Calculations on HfSiTe (space group P4/nmm) with r²SCAN yield a net magnetization of 0.00 μB per atom.
Calculations on AcAlF₆ (space group R-3) with r²SCAN yield a net magnetization of 0.00 μB per atom.
With r²SCAN, we obtain for Ta₂O₅ (space group Pmmn) a net magnetization of 0.00 μB per atom.
Calculations on Cs₂LiPO₄ (space group Pnma) with r²SCAN yield a net magnetization of 0.00 μB per atom.
Calculations on SrMgSbI (space group P3m1) with r²SCAN yield a net magnetization of 0.00 μB per atom.
Calculations on Y₅Rh₂Pd₁₃ (space group P4/mmm) with r²SCAN yield a net magnetization of 0.00 μB per atom.
With r²SCAN, we obtain for Fe₁₀Pt₁₇Al₃ (space group C2) a net magnetization of 1.19 μB per atom.
With r2SCAN+rVV10, we obtain for LiMgGaTe₃ (space group I-42d) a net magnetization of 0.00 μB per atom.
With r²SCAN, we obtain for PbMg₈Si₇F₄₈ (space group P1) a net magnetization of 0.00 μB per atom.
Calculations on GaCr₂RhO₆ (space group Pna2₁) with HSE yield a net magnetization of 0.00 μB per atom.
Calculations on SrCa₅Cd₂O₈ (space group Cmmm) with r²SCAN yield a net magnetization of 0.00 μB per atom.
Calculations on Mo2Ir2B (space group P63/mmc) with r²SCAN yield a net magnetization of 0.00 μB per atom.
With r2SCAN+rVV10, we obtain for CoAlHfTe₃ (space group P-3m1) a net magnetization of 0.00 μB per atom.
Calculations on Ba₂Mg₂Pd₃Ag₁₂ (space group R-3m) with r2SCAN-L yield a net magnetization of 0.00 μB per atom.
With r²SCAN, we obtain for TlHoO₂ (space group R-3m) (remark: 4f moments left out) a net magnetization of 0.00 μB per atom.
With r²SCAN, we obtain for Ba2BiInO6 (space group Fm-3m) a net magnetization of 0.00 μB per atom.